Simulation summary

Task: estimate the PBEsol result for KTiOSe (space group Pmm2) (+1.5% equibiaxial strain in (100), other strain components zero).
Answer: mean nearest-neighbor separation 2.253 Å, min. O–1NN distance 1.917 Å and maximum first-shell bond length around oxygen 1.917 Å

Task: estimate the PBEsol result for NiGeS2 (space group P-3m1) (on the lattice of NiPtS2).
Answer: mean nearest-neighbor separation 2.395 Å and average of the 8 shortest interatomic distances from the Ge site 2.570 Å

Task: estimate the PBE result for fluorite-type PtAl2 (space group Fm-3m) (+2% biaxial strain in the (001) plane, other dimensions held).
Answer: mean nearest-neighbor separation 2.609 Å, min. Al–1NN distance 2.609 Å and maximum first-shell bond length around aluminum 2.609 Å

Q: What does PBEsol give for TiSi2O6 (space group C222) (in the unit cell of SnSi2O6)?
A: The mean nearest-neighbor separation is 1.653 Å and the average of the 4 shortest interatomic distances from the Ti site is 1.813 Å.